First-principles data

| crystal | case | functional | remark | result |
|---|---|---|---|---|
| amorphous InGaZnO$_{4}$ with a low mass density of 5.53 g cm⁻³ | nearest metal to an H on metal at an O vacancy holding one H (charge -1; with two electrons trapped on metals) | HSE06 on r2SCAN geometries | such values missed their lab check; a learned potential made the glass; some sites may ionize in a larger cell; some sites aren't minima in HSE06; some sites include a lasting rearrangement of the glass; most sites are probably less stable than at charge +1 | size of the quadrupole coupling C_Q of ⁷¹Ga (mean over 15 sites where that is Ga) 21.6 MHz; size of the quadrupole coupling C_Q of ⁷¹Ga (lowest of 15 sites where that is Ga) 11.2 MHz; size of the quadrupole coupling C_Q of ⁷¹Ga (highest of 15 sites where that is Ga) 34.5 MHz; scatter (1σ) of the size of the quadrupole coupling C_Q of ⁷¹Ga (over 15 sites where that is Ga) 7.1 MHz |
| amorphous Ga-Zn-O with Ga:Zn = 5:1 | metal atom (of those within 4 Å) whose 1s level changes most at an O vacancy (charge +2) | r2SCAN | such values missed their lab check; a learned potential made the glass; some sites include a lasting rearrangement of the glass | size of the quadrupole coupling C_Q of ⁷¹Ga (mean over 28 sites where that is Ga) 26.5 MHz; size of the quadrupole coupling C_Q of ⁷¹Ga (lowest of 28 sites where that is Ga) 10.1 MHz; size of the quadrupole coupling C_Q of ⁷¹Ga (highest of 28 sites where that is Ga) 59.1 MHz; scatter (1σ) of the size of the quadrupole coupling C_Q of ⁷¹Ga (over 28 sites where that is Ga) 12.4 MHz; size of the quadrupole coupling C_Q of ⁷¹Ga (mean over the 22 sites where it's bonded to 4 O) 26.4 MHz; size of the quadrupole coupling C_Q of ⁷¹Ga (mean over the 5 sites where it's bonded to 5 O) 20.8 MHz |
| amorphous phase of In-Ga-Zn-O with 3:2:1 cation stoichiometry | metal atom (of those within 4 Å) whose 1s level changes most at an O vacancy (charge +2) | LAK on r2SCAN geometries | such values missed their lab check; a learned potential made the glass; some sites include a lasting rearrangement of the glass | size of the quadrupole coupling C_Q of ⁷¹Ga (mean over 9 sites where that is Ga) 23.9 MHz; size of the quadrupole coupling C_Q of ⁷¹Ga (lowest of 9 sites where that is Ga) 9.4 MHz; size of the quadrupole coupling C_Q of ⁷¹Ga (highest of 9 sites where that is Ga) 38.3 MHz; scatter (1σ) of the size of the quadrupole coupling C_Q of ⁷¹Ga (over 9 sites where that is Ga) 9.6 MHz |
| amorphous phase of In-Ga-Zn-O with 2:3:1 cation stoichiometry | nearest metal to an H on metal at an O vacancy holding two H (charge +2) | HSE06 on r2SCAN geometries | such values missed their lab check; a learned potential made the glass; some sites include a lasting rearrangement of the glass | size of the quadrupole coupling C_Q of ⁷¹Ga (mean over 8 sites where that is Ga) 17.9 MHz; size of the quadrupole coupling C_Q of ⁷¹Ga (lowest of 8 sites where that is Ga) 7.3 MHz; size of the quadrupole coupling C_Q of ⁷¹Ga (highest of 8 sites where that is Ga) 28.6 MHz; scatter (1σ) of the size of the quadrupole coupling C_Q of ⁷¹Ga (over 8 sites where that is Ga) 7.5 MHz |
| amorphous In-Ga-Zn oxide (In:Ga:Zn = 1:1:2) | nearest metal to an H on metal at interstitial H (charge -1) | HSE06 on r2SCAN geometries | such values missed their lab check; a learned potential made the glass; some sites include a lasting rearrangement of the glass; most sites probably have a lower form | size of the quadrupole coupling C_Q of ⁷¹Ga (mean over 9 sites where that is Ga) 18.0 MHz; size of the quadrupole coupling C_Q of ⁷¹Ga (lowest of 9 sites where that is Ga) 15.7 MHz; size of the quadrupole coupling C_Q of ⁷¹Ga (highest of 9 sites where that is Ga) 22.7 MHz; scatter (1σ) of the size of the quadrupole coupling C_Q of ⁷¹Ga (over 9 sites where that is Ga) 2.2 MHz; size of the quadrupole coupling C_Q of ⁷¹Ga (mean over the 4 sites where it's bonded to 3 O and 1 H) 17.6 MHz; size of the quadrupole coupling C_Q of ⁷¹Ga (mean over the 4 sites where it's bonded to 4 O and 1 H) 17.2 MHz |